Computed values

We ran PET-OMAD-S (machine-learned potential) on ZnPbP<sub>2</sub> (I-42d) and found that its lowest optical-branch frequency at the BZ center (negative for an imaginary mode) is 58.67 cm^-1, its direction-averaged lattice contribution to the thermal conductivity at 300 K is 12.43 W/m·K, its in-plane (⊥ c) lattice thermal conductivity at 300 K is 12.51 W/m·K, its κ<sub>L</sub> along the c axis at 300 K is 12.25 W/m·K and its isotropic average of the lattice thermal conductivity tensor at 300 K in the absence of isotopic disorder is 12.72 W/m·K. We ran r²SCAN on TiGa<sub>2</sub>Al (I-4m2) (at the lattice parameters of ZrGa<sub>2</sub>Al) and found that its in-plane ρλ product is 14.74 10⁻¹⁶ Ω m² and its ρλ product along [001] is 17.01 10⁻¹⁶ Ω m². We ran GGA-PBEsol on In6P3SbAs2 (C2/m) and found that its formation enthalpy is -0.03 eV per atom. We ran r²SCAN on Ga<sub>2</sub>Al<sub>2</sub>As<sub>3</sub>Bi (Cmm2) and found that its aggregate shear-wave velocity V<sub>S</sub> is 2.729 km/s and its θ<sub>D</sub> from the mean sound velocity is 308.8 K. When K<sub>6</sub>OSI<sub>2</sub> (Fm-3m) is calculated with GGA-PBEsol, the hole eff. mass (directional harmonic avg.) is 1.127 m_0, the G<sub>VRH</sub> is 9.09 GPa, the polycrystalline Young's modulus (Hill) is 23.16 GPa, the single-crystal elastic constant C11 is 39.65 GPa and the single-crystal elastic constant C12 is 5.81 GPa. We ran HISS on Zn2SeTe (P3m1) (at 0.5 GPa) and found that its calculated band gap is 1.87 eV. Experiment gives ZnSe0.5Te0.5 (alloy, F-43m) at ambient pressure a band gap of 2.12 eV. When CdZn<sub>2</sub>Te<sub>3</sub> (C222<sub>1</sub>) is calculated with Stillinger-Weber (force field), the G<sub>VRH</sub> is 20.58 GPa, the polycrystalline Young's modulus (Hill) is 54.32 GPa, the Voigt-Reuss-Hill Poisson ratio ν<sub>VRH</sub> is 0.320, the longitudinal sound speed in the polycrystalline material is 3.676 km/s, the aggregate shear-wave velocity V<sub>S</sub> is 1.892 km/s and the θ<sub>D</sub> from the mean sound velocity is 202.7 K. We ran PET-OMat-S (machine-learned potential) on Li<sub>6</sub>YLuAs<sub>4</sub> (C2/m) ((100) biaxial strain, ε = +2%) and found that its lowest optical-branch frequency at the BZ center (negative for an imaginary mode) is 76.71 cm^-1. When MgY<sub>2</sub>ZrN<sub>4</sub> (I-42m) (at the lattice parameters of MgIn<sub>2</sub>ZrN<sub>4</sub>) is calculated with HSE06, the calculated smallest valence-to-conduction band gap at the same k-point is 3.256 eV. We ran HSE06 on RuCo<sub>3</sub> (R-3m) and found that its mean atomic volume is 12.3 Å³ per atom. We ran PBEsol+SOC on MnPt3O6 (Cmmm) (remark: not the ground state) and found that its magnetic moment per atom is 0.49 μB per atom. When TaMoW<sub>8</sub> (P-1) is calculated with GGA-PBEsol, the incompressibility is 308 GPa. When Pt<sub>2</sub>Ag<sub>5</sub> (C2/m) is calculated with HSEsol+SOC, the calculated band gap is 0.00 eV. We ran GGA-PBEsol on Ag2AuIn (P4/mmm) (on the lattice of Pd2AuIn) (remark: without LO-TO splitting) and found that its highest phonon wavenumber at q = 0 (without LO–TO splitting) is 199 cm^-1. We ran SOGGA on Mg<sub>3</sub>ZrAg<sub>4</sub> (P4/mmm) (remark: without LO-TO splitting) and found that its highest phonon wavenumber at q = 0 (without LO–TO splitting) is 249 cm^-1. We ran r²SCAN on CdGa<sub>4</sub>Bi<sub>4</sub>Se (R3m) (remark: without LO-TO splitting) and found that its highest phonon wavenumber at q = 0 (without LO–TO splitting) is 223 cm^-1.